Simulation summary

formula, space group, functional, result, experiment
NiCrO₅As, "C2/c, No. 15", DFT (r2SCAN), calculated minimum vertical gap between the valence and conduction bands 1.61 eV, -
AlBiO₃, "R3m, No. 160", HSE06+D3, calculated minimum vertical gap between the valence and conduction bands 4.11 eV; calculated band gap including spin-orbit coupling 3.75 eV; density 8.74 g/cm³; formation energy with respect to competing phases 20 meV per atom, "AlBiO3 (perovskite, R3c): density 8.201 g/cm³ (from unit-cell volume)"
Na3Ag2V3F22, P-1, r2SCAN+U+rVV10, calculated minimum vertical gap between the valence and conduction bands 0.40 eV, -
SnTlNa₃Se₄, "P-43m, No. 215", DFT (r2SCAN), calculated minimum vertical gap between the valence and conduction bands 2.09 eV, -
TiNa₂S₃, "C2/m, No. 12", hybrid DFT (HSE06), calculated minimum vertical gap between the valence and conduction bands 2.27 eV, -
LuCN₂F, "Pmmm, No. 47", DFT (r2SCAN), calculated minimum vertical gap between the valence and conduction bands 4.16 eV, -
ZrCs₂F₆, "Pn-3m, No. 224", DFT (PBE), calculated minimum vertical gap between the valence and conduction bands 6.24 eV, -
VOCl₂, "Imm2, No. 44", r2SCAN+rVV10, calculated minimum vertical gap between the valence and conduction bands 1.73 eV, -
PdSeO₃, "C2/m, No. 12", HSE06+D3, calculated minimum vertical gap between the valence and conduction bands 2.54 eV; density 5.31 g/cm³; formation energy with respect to competing phases 3 meV per atom, -
LiLuMo2O8, I-4, hybrid DFT (HSE06), calculated minimum vertical gap between the valence and conduction bands 4.44 eV, "LiLuMo2O8 (scheelite-type, I41/a): band gap 3.58 eV"
SiB₂O₅, "P-6, No. 174", hybrid DFT (HSE06), calculated minimum vertical gap between the valence and conduction bands 7.66 eV, -
PbCl2-type BaBrCl, "Pnma, No. 62", hybrid DFT (HSE06), calculated minimum vertical gap between the valence and conduction bands 6.03 eV, -
TaMg₂LuO₆, "R3, No. 146", hybrid DFT (HSE06), calculated minimum vertical gap between the valence and conduction bands 6.30 eV; density 7.25 g/cm³; formation energy with respect to competing phases 35 meV per atom, -
NiMnTeO6, P42nm, r2SCAN+U, calculated minimum vertical gap between the valence and conduction bands 0.92 eV, -
GaP, "P6₄22, No. 181", hybrid DFT (HSE06), calculated minimum vertical gap between the valence and conduction bands 1.46 eV, GaP (F-43m): smallest direct gap 2.8 eV
K2Ti2O5, C2/m, DFT (r2SCAN), calculated minimum vertical gap between the valence and conduction bands 3.81 eV, -
InCd₂AgSe₄, "P-42c, No. 112", hybrid DFT (HSE06), calculated minimum vertical gap between the valence and conduction bands 1.11 eV, -
Sr2MnIF5, Immm, hybrid DFT (HSE06), calculated minimum vertical gap between the valence and conduction bands 5.42 eV; density 4.67 g/cm³, -
cubic perovskite RbMgF3, Pm-3m, DFT (r2SCAN), calculated minimum vertical gap between the valence and conduction bands 8.47 eV, -
ScCuK₂F₆, "Fm-3m, No. 225", hybrid DFT (HSE06), calculated minimum vertical gap between the valence and conduction bands 3.61 eV, -
SeOBrCl3, P1, hybrid DFT (HSE06), calculated minimum vertical gap between the valence and conduction bands 3.29 eV, -
MnSe₂, "Pnnm, No. 58", hybrid DFT (HSE06), calculated minimum vertical gap between the valence and conduction bands 0.76 eV, -
CuLiTe, "P4/nmm, No. 129", hybrid DFT (HSE06), calculated minimum vertical gap between the valence and conduction bands 2.20 eV; density 5.68 g/cm³, -
SnGa₂TeSe₂, "P3m1, No. 156", hybrid DFT (HSE06), calculated minimum vertical gap between the valence and conduction bands 0.87 eV, -